DFT results

Calculations on V5Pd (space group Cmmm) with HSE06 (remark: doubtful: it includes the strain energy of another functional's geometry) yield an enthalpy of formation of -0.14 eV atom⁻¹.
Calculations on Mg2ScAl (space group P4/mmm) with PET-OMAD-S (machine-learned potential) (remark: without LO-TO splitting) yield an ω_max(Γ) of 272 cm^-1.
Calculations on Ag2P2O7 (space group C2/m) ([001]–[010] shear strain: +1.12%) with PBEsol yield a near-Fermi-level density of states (DOS, window half-width ≈ 0.4 eV) of 0.304 states/eV per atom, a total energy per atom referenced to zero strain of 0.200 meV/atom and a shear stress τ of 0.442 GPa.
With r2SCAN, we obtain for ordered Ge0.25Si0.75 (space group R-3) (remark: doubtful: the average over energy may be far from the value at the Fermi level itself, and can even change the other way) a near-Fermi-level density of states (DOS, window half-width ≈ 0.2 eV) of 0.064 states/eV per atom.
Calculations on Mo2SnPb3 (space group Fmm2) with PET-OMat-S (machine-learned potential) yield a bulk modulus of 95 GPa.
With HISS+SOC, we obtain for MgHgBeS3 (space group Imm2) a theoretical minimum vertical band gap of 3.017 eV.
With r2SCAN+D3(BJ)+SOC, we obtain for 1T-VS2 (space group P-3m1) a near-Fermi-level density of states (DOS, window half-width ≈ 0.2 eV) of 0.330 states/eV per atom, a largest local spin magnetic moment μ_spin of 1.136 μ_B and a maximum absolute site-resolved orbital moment m_orb of 0.018 μ_B.
Calculations on Pt2CuAl (space group Fm-3m) with PET-OMAD-S (machine-learned potential) (remark: without LO-TO splitting) yield an ω_max(Γ) of 278 cm^-1.
With r2SCAN, we obtain for Ga3AlAs2Bi2 (space group Cmm2) (keeping the Ga3AlAs2Sb2 lattice) a mean NN distance of 2.516 angstrom and an average nearest-neighbor distance at the 4-coordinate Bi site of 2.650 angstrom.
Calculations on HfPtSe3Te (space group P3m1) (+0.75% equibiaxial strain in (0001)) with LDA+SOC yield a near-Fermi-level density of states (DOS, window half-width ≈ 0.2 eV) of 0.234 states/eV per atom.
Calculations on Sr2Y (space group R-3m) (keeping the Sr2Ca lattice) with AM05 yield a near-Fermi-level density of states (DOS, window half-width ≈ 0.2 eV) of 2.378 states/eV per atom and an avg. Fermi velocity vF of 1.441 10⁵ m/s.
With r2SCAN, we obtain for Zn3Cd3SeTe5 (space group P3m1) a harmonic mean of the directional hole effective masses of 0.289 m0.
With r2SCAN, we obtain for Cs2NaCdF6 (space group Fm-3m) (under 4 GPa pressure) (remark: doubtful: the average over energy may be far from the value at the Fermi level itself, and can even change the other way) a near-Fermi-level density of states (DOS, window half-width ≈ 0.2 eV) of 0.842 states/eV per atom.
Calculations on MnHgCl2 (space group C2/m) with PBEsol+SOC yield a theoretical band-gap energy of 0.71 eV.
With MS-B86bl, we obtain for MgRhNiIn (space group F-43m) a volume of 15.2 Å3/atom.
With r2SCAN+D3(BJ), we obtain for alpha-MgCl2 (space group R-3m) (remark: doubtful) a lattice thermal conductivity parallel to c (300 K) of 1.519 W/(m·K).